Computed values

Compound & Symmetry & Case & experiment & Theory & Remark & Magnetization M [μ_B/atom] \\
\hline
Hg4Ce3Sr & No. 229 & - & - & LDA & - & 0.39 \\
SnMnNa2S4 & No. 82 & +3% equibiaxial strain in (001) & - & r²SCAN+rVV10 & doubtful: it relaxed to a cell whose proportions differ from the given one's by over 8% & 0.00 \\
AuV & No. 129 & - & - & r2SCAN & - & 0.45 \\
IrAgNiCo & No. 25 & - & - & r²SCAN+SOC & - & 0.89 \\
PbSnFe2 & No. 44 & - & - & BEEF-vdW & - & 1.13 \\
Cu4WHf & No. 216 & - & - & PBEsol & - & 0.16 \\
NiIrBa2O6 & No. 225 & +2% equibiaxial strain in (001) & - & HSE06 & doubtful: two programs disagree under PBEsol & 0.50 \\
Mn3Al2Nb & No. 123 & same cell size and shape as HfAl2Mn3 & - & r²SCAN+rVV10 & - & 1.44 \\
vanadium(IV) sulfide & No. 186 & - & - & TM & - & 0.27 \\
FePdPt2 & P4/mmm & - & - & N12 & - & 1.05 \\
cubic manganese hexafluorozirconate & No. 225 & -0.5% equibiaxial strain in (001) & - & PBEsol+U & - & 0.62 \\
NiFe3 & Pmmm & - & - & r²SCAN+rVV10 & - & 2.32 \\
half-Heusler PtDySb & - & - & - & PBEsol+U+SOC & - & 1.64 \\
WHfMoO6 & P1 & - & - & optPBE-vdW & not the ground state & 0.22 \\
manganese ditelluride & No. 164 & - & - & BEEF-vdW & - & 1.04 \\
AlMnMg & No. 47 & - & - & r2SCAN & - & 1.03 \\
ZnCoMn2 & No. 99 & - & - & mBEEF & - & 2.26 \\
alpha-VSr2O4 & No. 139 & - & - & r2SCAN & - & 0.14 \\
MoTiReS6 & No. 156 & - & - & LDA & - & 0.00 \\
VSnS3Se & No. 156 & same cell size and shape as SnTaS3Se & - & LAK & - & 0.17 \\
NiPd & No. 166 & - & - & LDA (VWN) & - & 0.52 \\
Co10NbTi & No. 12 & - & - & PBEsol & - & 0.84 \\
CuGdOSe & No. 129 & - & - & AM05+U & - & 1.75 \\
AlAgCo2 & No. 156 & - & - & rMS-RPBEl & - & 0.87 \\
FeMnYGe2 & No. 119 & - & - & PBEsol & - & 0.59 \\
FePt2Ni & No. 123 & - & - & LDA & - & 1.13 \\
Al3Cr & No. 139 & - & - & PBEsol & - & 0.00 \\
In3Co3Ir3HfLu2 & No. 44 & - & - & PBEsol & not the ground state & 0.10 \\
Co2Si & Fm-3m & -1% biaxial strain in the (001) plane & - & r2SCAN & - & 0.28 \\
tetragonal Mn3Ge & No. 139 & - & saturation moment per atom = 0.23 μB (D0_22, 298 K, composition Mn3.4Ge) & N12 & not the ground state & 1.15 \\
GdYIr3Ga & R3m & - & - & PBEsol+SOC & - & 1.16 \\
Ba4ZnCuO6 & C2/m & - & - & optB86b-vdW & - & 0.08 \\